DFT results

InGa2AlS6 (space group R3) by DFT (PBEsol) → formation enthalpy -0.7 eV/atom
CdPbO2 (space group P4mm) by rVV10 → formation enthalpy -1.0 eV/atom
PdPtGe2 (space group Pmn21) by DFT (PBE) → formation enthalpy -0.4 eV/atom
FeVO4 (space group Cmcm) by DFT (PBEsol) → formation enthalpy -1.9 eV/atom [experiment: FeVO4 (P-1): formation enthalpy = -277.72 kcal/mol (298 K)]
ScFe6Ge6 (space group P6/mmm), spins ferromagnetic by r2SCAN meta-GGA → formation enthalpy -0.2 eV/atom
CdZnHf4O10 (space group Amm2) by DFT (PBEsol) → formation enthalpy -3.0 eV/atom
ordered Ge0.4Si0.6 (space group C2/m) by DFT (PBEsol) → formation enthalpy 0.0 eV/atom
NiMn2Te4 (space group Fd-3m) by DFT-LDA (remark: doubtful: it includes the strain energy of another functional's geometry) → formation enthalpy 0.0 eV/atom
ordered Ru2Si0.5Ge0.5 (space group P-6m2) by MACE-MPA-0 (machine-learned potential) → formation enthalpy -0.1 eV/atom
Ir2N (space group Fm-3m) by DFT (PBEsol) → formation enthalpy 1.4 eV/atom
In3Cu5O4 (space group Cm) by MACE-MPA-0 (machine-learned potential) → formation enthalpy -0.5 eV/atom
RhPt3O8 (space group P2/m) by vdW-DF2 → formation enthalpy -0.8 eV/atom
Sc4Y3N7 (space group Cm) by r2SCAN meta-GGA (remark: doubtful: it includes the strain energy of another functional's geometry) → formation enthalpy -2.1 eV/atom
Ba3Al2SnO8 (space group Cm) by DFT (PBEsol) → formation enthalpy -2.6 eV/atom
Ti2NF2Cl (space group Pmmm) by DFT (PBEsol) → formation enthalpy -2.4 eV/atom
GePbCSn (space group P3m1) by r2SCAN meta-GGA (remark: doubtful: it includes the strain energy of another functional's geometry) → formation enthalpy 0.8 eV/atom
ZrSiCSn (space group Pmm2) by PET-OMat-S (machine-learned potential) → formation enthalpy 0.3 eV/atom
TiTaSi2 (space group P-6m2) by DFT (PBEsol) → formation enthalpy -0.5 eV/atom
MnGaSe2I (space group P2/m) by DFT (PBE) (remark: doubtful: it includes the strain energy of another functional's geometry) → formation enthalpy -0.3 eV/atom
Sc2BiAlO6 (space group R3) by WC → formation enthalpy -2.9 eV/atom
CdSiPSb (space group R3m) by RPBE → formation enthalpy 0.2 eV/atom
CaNi3Pt4O12 (space group Im-3) by PBE+U → formation enthalpy -1.2 eV/atom
BaPtSb (space group P-6m2) by PET-MAD-S 1.6 (machine-learned potential) → formation enthalpy -1.1 eV/atom
HfZr2CN2 (space group I4mm) by MACE-MPA-0 (machine-learned potential) → formation enthalpy -1.5 eV/atom